* Fe2Pd6CuAg (space group Cm): EAM (force field) B0 171 GPa